Computed values

With r²SCAN, we obtain for Y3Ir2AuZn3 (space group P-62m) a volume per atom of 19.4 Å³ per atom.